Calculated properties

crystal & symmetry & system & theory & remark & result \\
\hline
magnesium sulphide (MgS) & #136 & +2% equibiaxial strain in (110) & r2SCAN & - & energy relative to the unstrained cell 5.649 meV/atom; mean in-plane stress, positive in tension 1.931 GPa \\
FrK$_{4}$Br$_{5}$ & #71 & uniaxially strained by +3.6% along [010], zero transverse strain & r2SCAN & - & energy relative to the unstrained cell 4.501 meV/atom; uniaxial stress, positive in tension 0.926 GPa \\
8H-zinc(II) sulfide & - & -2.4% equibiaxial strain in (10-10) & PBEsol & - & energy relative to the unstrained cell 9.735 meV/atom; mean in-plane stress, positive in tension -3.421 GPa \\
Zr3Ti3Te4 & Amm2 & -1% uniaxial strain along [100] & r²SCAN+D3(BJ) & - & energy relative to the unstrained cell 1.426 meV/atom; uniaxial stress, positive in tension -1.877 GPa \\
Si$_{7}$C & #25 & -0.8% [100] uniaxial strain & HSE03 & - & energy relative to the unstrained cell 0.677 meV/atom; uniaxial stress, positive in tension -1.548 GPa \\
CuPb$_{2}$As$_{3}$ & #9 & +3% equibiaxial strain in (010) & LDA & doubtful & energy relative to the unstrained cell 13.41 meV/atom \\
HSbS2 & C2/m & +1.6% biaxial strain in the (010) plane & PBEsol+D3(BJ) & - & energy relative to the unstrained cell 1.866 meV/atom; mean in-plane stress, positive in tension 0.939 GPa \\
AlGa$_{2}$NAs$_{2}$ & #44 & +0.75% [100] uniaxial strain & LDA & - & energy relative to the unstrained cell 0.474 meV/atom; uniaxial stress, positive in tension 1.146 GPa \\
zinc-blende indium(III) nitride & - & +0.8% equibiaxial strain in (001) & r2SCAN & - & energy relative to the unstrained cell 0.708 meV/atom; mean in-plane stress, positive in tension 1.040 GPa \\
zinc-blende ZnSe & F-43m & +2.25% shear strain between [110] and [001] & vdW-DF-C09 & - & energy relative to the unstrained cell 1.223 meV/atom; shear stress 0.792 GPa \\
CaMgPH & #166 & +1% equibiaxial strain in (11-20) & MACE-MPA-0 (machine-learned potential) & - & energy relative to the unstrained cell 1.052 meV/atom; mean in-plane stress, positive in tension 0.887 GPa \\
Sn2Ge5Si & P3m1 & +3% uniaxial strain along [0001] & r2SCAN & - & energy relative to the unstrained cell 9.432 meV/atom; uniaxial stress, positive in tension 3.890 GPa \\
hexagonal gallium(III) nitride & - & +4.5% [1-100]/[11-20] shear strain & PBEsol & - & energy relative to the unstrained cell 7.834 meV/atom; shear stress 4.903 GPa \\
BeTe & F-43m & +1% uniaxial strain along [001] & SCAN & - & energy relative to the unstrained cell 0.525 meV/atom; uniaxial stress, positive in tension 0.822 GPa \\
B$_{7}$P$_{2}$As$_{3}$Sb$_{2}$ & #160 & +1.2% equibiaxial strain in (11-20) & PET-MAD-S 1.6 (machine-learned potential) & - & energy relative to the unstrained cell 4.114 meV/atom; mean in-plane stress, positive in tension 3.800 GPa \\
Ca$_{3}$SeC$_{3}$ & #65 & +0.5% [010] uniaxial strain & PET-MAD-S 1.6+D3(BJ) (machine-learned potential) & - & energy relative to the unstrained cell 0.295 meV/atom; uniaxial stress, positive in tension 0.880 GPa \\
Sr$_{2}$CN$_{2}$F$_{2}$ & #164 & +0.5% [1-100] uniaxial strain & WC & - & energy relative to the unstrained cell 0.080 meV/atom; uniaxial stress, positive in tension 0.349 GPa \\
Sc3In2GaN6 & P3m1 & +3.38% shear strain between [1-100] and [0001] & optPBE-vdW & - & energy relative to the unstrained cell 2.462 meV/atom; shear stress 1.575 GPa \\
α-tin(II) sulfide & - & -1.5% equibiaxial strain in (001) & PET-OMat-S (machine-learned potential) & - & energy relative to the unstrained cell 0.901 meV/atom; mean in-plane stress, positive in tension -0.386 GPa \\
Cu$_{2}$ZnSiS$_{2}$Te$_{2}$ & #5 & +1.5% equibiaxial strain in (001) & vdW-DF-cx & - & energy relative to the unstrained cell 2.946 meV/atom; mean in-plane stress, positive in tension 1.359 GPa \\
Zn$_{6}$S$_{2}$TeSe$_{3}$ & #1 & -0.75% [001] uniaxial strain & Stillinger-Weber (force field) & - & energy relative to the unstrained cell 0.391 meV/atom; uniaxial stress, positive in tension -0.715 GPa \\
barium disulfide (BaS$_{2}$) & #140 & +0.5% equibiaxial strain in (001) & r2SCAN & - & energy relative to the unstrained cell 0.323 meV/atom; mean in-plane stress, positive in tension 0.472 GPa \\
wurtzite CdSe & P63mc & +2% biaxial strain in the (10-10) plane & Stillinger-Weber (force field) & - & energy relative to the unstrained cell 7.268 meV/atom; mean in-plane stress, positive in tension 2.043 GPa \\
MgBe$_{5}$S$_{2}$Te$_{4}$ & #156 & uniaxially strained by +3% along [0001], zero transverse strain & r²SCAN+SOC & - & energy relative to the unstrained cell 8.195 meV/atom; uniaxial stress, positive in tension 3.981 GPa \\